Simulation summary

Al(2,4-pentanedionato)(CH3)2 adsorbed on the (111) face of Pt, acac: acetylacetonate; r2SCAN+rVV10//rev-vdW-DF2 (remark: the same calculation in rev-vdW-DF2 missed its lab check on binding energies; a bond is so stretched that an adsorbate may be little more than its pieces; some starts fell apart, so it may be short-lived); free energy of adsorption with harmonic vibrational contributions at 200 °C and 10 Pa: -0.76 eV; free energy of adsorption with harmonic vibrational contributions at 300 °C and 10 Pa: -0.43 eV; free energy of adsorption with harmonic vibrational contributions at 400 °C and 10 Pa: -0.11 eV
[RuO(C3H2O4)(H2O)3] species in an aqueous medium, octahedral, triplet, ligand bound by 2 carboxyl O; ligand, in any protonation state: malonate; ωB97M-V/SMD//B3LYP-D4 with no outer waters; ε_HOMO: -9.246 eV; E(LUMO) (may correspond to a diffuse state): -0.362 eV; solvation free energy (continuum model): -260.1 kJ/mol; μ: 21.18 D
amorphous In-Ga-Zn oxide (In:Ga:Zn = 2:1:3), In atom (with a share of the trapped electrons; neighbours O at 2.10, 2.16, 2.18 and 2.20 Å; nearest metal Zn at 3.10 Å; 1.94 Å from the defect) at an O vacancy (charge 0; the missing O was bonded to 3 In and 1 Zn; nearest metals Zn at 1.9 Å, In at 1.9 Å, In at 2.1 Å, In at 2.3 Å and Ga at 3.3 Å); HSE06 on r2SCAN geometries (remark: such values missed their lab check, which had only other elements; a learned potential made the glass); nuclear quadrupole interaction constant C_Q(¹¹⁵In): -143 MHz; η_Q: 0.74
antimonselite (antimony selenide), Ar_{i}, in the growth that favours it most, with chemical potentials relative to the elements of 0 eV for Ar; r2SCAN+rVV10 with HSE06 band edges (remark: a lower state may be missing; not converged with the cell's size; not checked against measurements); defect formation energy at the valence band maximum (q = +1): 2.06 eV; defect formation energy at the valence band maximum (q = 0): 1.56 eV; defect formation energy at mid-gap: 1.56 eV
gaseous Sc(NH2)(OiPr)2, name: amidodiisopropoxoscandium; r2SCAN-D4//ωB97X-D3(BJ) (remark: not checked against measurements); VIE: 8.25 eV; adiabatic ionization energy: 7.91 eV; adiabatic EA: 0.36 eV; vertical detachment energy (VDE) of the anion: 0.51 eV
the aqueous cleavage of the Si-Si bond of Si(OH)3-SiH2PH2 (a cluster model of phosphorus-doped silicon) by water, 3 further explicit waters, in pure water, associative path; DLPNO-CCSD(T)/CBS//B3LYP-D4 plus ωB97M-V/SMD solvation (remark: this method missed its lab check); Gibbs free energy of association of the separated reactants into the reactant complex at 25 °C: 13.8 kJ/mol; free-energy difference at 25 °C (first intermediate, an adduct, minus separated reactants): 59.8 kJ/mol; TS2 free energy referenced to the infinitely separated reactants (Si–Si bond rupture and H transfer, 25 °C): 107.7 kJ/mol; ΔG of the second intermediate vs. separated reactants (bond broken, new group bound to the center, 25 °C): 79.3 kJ/mol; relative Gibbs energy of the post-reaction complex (25 °C, separated reactants as zero): -91.7 kJ/mol
amorphous In2O3, H atom (neighbours In at 1.90 Å (which has 5 O), In at 1.92 Å (5 O), In at 2.37 Å (5 O); nearest O at 2.60 and 2.72 Å) at an O vacancy holding one H (charge +1; as H on metal; the missing O was bonded to 4 In; nearest metals In at 2.0 Å, In at 2.1 Å, In at 2.2 Å, In at 2.9 Å and In at 3.5 Å); LAK on r2SCAN geometries (remark: such values missed their lab check, which had only other elements; a learned potential made the glass); ²H quadrupole coupling constant C_Q: 0.061 MHz; η_Q: 0.37
O vacancy near the o-HfO2(100)/a-SiO2 interface, 5.9 Å into the amorphous SiO2 from interface 2, at a site bonded to 2 Si; DFT-HSE06 (remark: one site in one model; a metastable level; this method missed its lab check; includes rebonding); vertical transition level ε_v(+2 → +1) above the orthorhombic HfO2 valence band maximum: 5.25 eV; E_rel (q: +2 → +1, after the vertical transition): 2.90 eV; ΔQ (+2/+1): 12.4 amu^½ Å
protolysis reaction TiBr4(g) + CH3C(O)OH(g) → Ti(CH3C(O)O)Br3(g) + HBr(g); ωB97X-D3(BJ); 298 K reaction entropy at 1 bar: -8.6 J/(mol K); change in zero-point energy on reaction: -13.6 kJ/mol
adsorbate-free Rh(111), band of the skeletal bend at CH bonded to two C and Rh (mixed with the antisymmetric Rh-C stretch of CH bonded to two C and Rh; Rh-C stretch of CH bonded to two C and Rh; the 3rd highest in wavenumber of 3 such; one mode per cell) at the reacting site after the step RuCp2 → Ru(C5H5)* + C5H5*, 1.0 nm² cell; r2SCAN+rVV10 (remark: the product may have lower forms); participation of the named motion in the band: 35 %
a-HfO2 (6.7 OH/nm²), Hf atom (in C12H33HfN4; bonded to 4 N, and to 2 O of the surface) of reacted Hf(NEtMe)4 (turned into C12H33HfN4 (with H from the slab, on O)), coverage 0.42 per nm²; r2SCAN ΔSCF on r2SCAN+rVV10 geometries (remark: its lab check passed, but had no case like this; one small patch, and a learned potential made the glass; its calibration, in a metal, may not carry over; other products may be lower; less sure for a transition metal in a compound); Hf 4f7/2 core ionization energy (relative to the vacuum level of the surface with no adsorbate, calibrated using one experimental peak): 19.71 eV
β-Si3N4(0001) with 6.0 NH2 and 6.0 NH per nm², reaction N-H* + W(NtBu)2(NMe2)2 → N-W(NtBu)(NHtBu)(NMe2)2* (addition across a double bond), 1.50 nm² cell; rev-vdW-DF2//r2SCAN+rVV10 (remark: not checked against measurements); adsorption energy E_ads of the reactant (negative = exothermic): -0.71 eV; reaction energy ΔE_r with respect to the isolated reactants: 0.20 eV; reaction energy from the separated reactants to the product, at the best site found: -0.11 eV
InP(110) clean surface, reaction H2Se(g) → SeH* + H* (dissociative adsorption; SeH goes to the In atom and H to the P atom) at two bonded surface atoms (bare In and bare P), 1.47 nm² cell; r2SCAN+rVV10; Bader charge of the reacting P atom at the transition state: -0.81 e; Bader charge of the reacting In atom at the transition state: 0.96 e; Bader charge of the reacting Se atom at the transition state: -0.18 e; Bader charge of the reacting H atom at the transition state: 0.07 e
α-Al2O3(0001) hydroxylated to a bridging OH coverage of 15.3 nm⁻², etch step *Al + *OH + HF(g) + HF(g) → *Al-F + HF(g) + H2O(g) (HF turning OH into H2O, with a second HF as the proton's relay), 1.37 nm² cell; HSE06-D3(BJ)//r2SCAN+rVV10 (remark: not checked against measurements; a surface atom is also pulled from its site); overall reaction energy, separated reactants to separated products: 1.77 eV; energy of the adsorbed product state with respect to the separated reactants: -0.31 eV
4H-silicon carbide [P63mc, hexagonal], S_{Si}, 4H polytype, charge -1, spin 1/2, on the quasi-cubic site of Si, about Cs symmetry, nucleus: Si with 4 C at 1.88 to 1.89 Å, 1.88 Å from the atom with the most spin, mean of 2 alike; DD-PBE0 on HSE06 geometries; local spin population from Voronoi analysis: 0.017 electrons
a shorted capacitor of polar (Pca21) Hf0.5Zr0.5O2 (001) between Ti-ended TiN(111) electrodes, 8 cation planes thick, ordered alloy, rock-salt TiN strained to fit the film, abrupt single-domain model, polarization counted from cubic fluorite, with Nb in place of all the outermost cations and 1/2 O added for each outermost cation at its top interface, at the bottom electrode; PBEsol with a finer k-mesh on r2SCAN+rVV10 geometries (remark: the same calculation in r2SCAN+rVV10 missed its lab check; includes any change in the interface's bonding); change in the interfacial barrier E_C − E_F on ferroelectric switching (P away from minus toward the electrode): 0.55 eV
the reaction SiH3N(CH3)2* → N(CH3)2* + SiH3* on Ni/Si-terminated NiSi(111) precovered with 2.6 PF3 per nm², 1.16 nm² cell; harmonic transition-state theory on optB88-vdW//rev-vdW-DF2 (remark: the same calculation in rev-vdW-DF2 missed its lab check on clean surfaces' barriers; the layer rearranges into a higher form than its reference, and a lower one may exist; an adsorbed state may be short-lived; the saddle has no imaginary mode on a rigid slab; may be too fast, as any rise to the separated fragments isn't counted); decadic logarithm of the forward rate coefficient in s⁻¹ at 200 °C: 11.4; decadic logarithm of the forward rate coefficient in s⁻¹ at 300 °C: 11.7; decadic logarithm of the forward rate coefficient in s⁻¹ at 400 °C: 11.9
GaAlAs2 (P-4m2) with Be on 12.5% of the Al sites (1.4×10²¹ cm⁻³), ordered alloy, periodic array of neutral dopants, at the undoped r2SCAN lattice, no spin-orbit coupling; TASK on r2SCAN geometries (remark: the same calculation in HSE06 missed its lab check); m_opt (pristine host, rigid-band model, equal hole density): 0.503 m_e; unscreened ħω_p (undoped host, rigid bands, same hole concentration): 1.94 eV
crystalline InGaZnO4 (R3m) at a substitutional S doping level of 1.4×10²¹/cm³ (O-site fraction 2.78%), crystal with Ga and Zn in separate layers, periodic array of neutral dopants, site beside 1 Ga and 3 Zn, at the undoped r2SCAN lattice, site symmetry m, no spin-orbit coupling; HSE06 on r2SCAN geometries (remark: not checked against measurements; another form is close in energy, and other methods may prefer it); ratio of free-carrier concentration in the host bands to dopant concentration: 0.00; computed E_LUMO − E_HOMO of the doped cell over the sampled k-points: 2.603 eV
cubic zinc sulfide, Va_{Zn}, net spin 1 μB at charge -1 and 0 μB at charge -2; DFT-r2SCAN (remark: one charge is never the lowest (negative U); less sure for a partly filled level; from an extrapolated curve; such barriers missed their lab check, and real ones can be far lower); classical barrier for hole capture at charge state -2 (configuration-coordinate diagram): 0.44 eV
hydroxylated hexagonal La2O3(0001) with a surface OH concentration of 10.0 × 10¹⁴ cm⁻², reaction O-H* + TiCl4 → O-TiCl3* + HCl (first ligand exchange), 1.20 nm² cell; rev-vdW-DF2//r2SCAN+rVV10 (remark: r2SCAN+rVV10 missed its lab check on barriers; other bonds change too; the products lie above the transition state; the saddle covers only part of the step); barrier height referenced to the adsorbed state: 0.66 eV
interstitial O near the a-HfO2/a-In2O3 interface, 1.7 Å into the amorphous HfO2 from interface 2, bonded to 2 In + 1 O at charge +2, bonded to 2 Hf + 1 In at charge -2; TASK (remark: one site in one model; a metastable level in HSE06; includes a wider rearrangement of the stack; the defect moves or rebonds away from this site; not converged with the cell's size; the same calculation in HSE06 missed its lab check); E(-1/-2) − E_V, with E_V of amorphous In2O3: 0.37 eV
dried non-crystalline SiO2 with strained, surface-exposed Si and free OH at an areal density of 1.4 nm⁻², C atom (bonded to 3 H and N; C-N 1.45 Å; one of 3 alike) of intact adsorbed Hf(NEtMe)4, coverage 0.69 per nm²; PBEsol ΔSCF on r2SCAN+rVV10 geometries (remark: not checked against measurements; one small patch, and a learned potential made the glass; the surface is metastable, as it has a lower form; at best metastable, as a reacted form is lower); C 1s core-level shift (CLS) vs. C bonded to 3 H and N in gas-phase TEMAH, averaged over 4 such atoms: 0.29 eV
amorphous Ni60Nb40 with one Ni atom replaced by P, mean over sites; PBEsol on r2SCAN geometries (remark: not checked against measurements; a learned potential made the glass; only 2 sites gave a value); E_f of the substitutional defect relative to bulk P and bulk Ni: -1.55 eV
phosphosilicate glass with one P to eight Si (modelled as Si32P4O74), reaction Si-O + H2S → Si-SH + H-O of one molecule with one Si-O bond, lowest found in a search over such bonds; r2SCAN+rVV10 (remark: this method missed its lab check on reaction energies; the glass is a bond-switching model); energy change on reaction, starting from the free gas and the gas-free glass (negative when favoured): 0.07 eV
wurtzite BeO [P63mc], Cd migration by the vacancy mechanism, path: the lowest for long-range travel within one plane, on Be's site, paired with a vacancy of Be, charge -2; DFT-PBEsol (remark: not checked against measurements); barrier height for migration: 1.94 eV
one excess Co atom in amorphous carbon hydrogenated to 36 at.% H, mean over cells' lowest sites; DD-PBE0 on r2SCAN geometries (remark: not checked against measurements; the glass is a bond-switching model; an electronic state is unsure; charge or spin leaves the guest in some cells); (0/−) level relative to the valence band maximum: 2.99 eV
RuAl(110) with 1.0 F per nm² on the terrace, etch step *RuF2 + *F → RuF3(g) (the Ru is an adatom, and takes F from the terrace), 1.00 nm² cell; r2SCAN+rVV10 (remark: not checked against measurements; a higher saddle may lie on the way; a structure isn't fully relaxed; r2SCAN+rVV10's magnetism here may be an artefact; the open-shell product is less sure); overall barrier height with desorption, max(E_j − E_i) for state j after state i: 5.40 eV
amorphous oxide of In and Ga in the atomic ratio 2:1, O atom (bonded to 4 In; 3.11 Å from the defect) at interstitial H (charge -1; as H on metal; nearest metals In at 1.8 Å, Ga at 2.5 Å, Ga at 2.8 Å, Ga at 2.9 Å and Ga at 3.0 Å); HSE06 on r2SCAN geometries (remark: such values missed their lab check; a learned potential made the glass; usually not the lowest form at this charge; includes a lasting rearrangement of the glass); ¹⁷O QCC (C_Q): 1.59 MHz
bilayer of H-WSTe (Te-W-S from the bottom) on H-WSTe (S-W-Te from the bottom) with its upper layer shifted 1/6 of the cell's long diagonal from AbA AbA stacking, sites lettered from the bottom, anions in capitals, AbA BcB is at 1/3; r2SCAN+rVV10 (remark: not checked against measurements); total energy relative to the AbA BcB configuration: 37.26 meV per unit cell; interlayer spacing d (between the facing atomic planes): 4.032 angstrom; electrostatic potential step Δφ across the slab (vacuum above minus below): -2.7 mV
BN [F-43m], interstitial H next to interstitial H, charge +1, spin 1/2, about C3v symmetry, nucleus: N with 4 B at 1.56 to 1.61 Å and 1 H at 1.68 Å, 1.68 Å from the atom with the most spin, mean of 3 alike; DD-PBE0 on HSE06 geometries (remark: this charge is never the stable one); a_iso(¹⁴N): 15.4 MHz; ¹⁴N anisotropic hyperfine constant b (A∥ = a + 2b): 3.90 MHz; quadrupolar coupling constant C_Q for nitrogen-14: -0.58 MHz; local spin population from Voronoi analysis: 0.063 electrons
β-gallium oxide [C2/m, monoclinic], (Si_{Ga} + C_{O}) complex, charge 0, spin 1/2, on the Ga site with 4 O at a mean 1.84 Å and the O site with 3 Ga at a mean 1.87 Å, about C1 symmetry, nucleus: O with 3 Ga at 1.85 to 1.93 Å, 2.76 Å from the atom with the most spin; DFT-HSE06; net p-electron spin within the atom's projector augmented-wave sphere: 0.032 electrons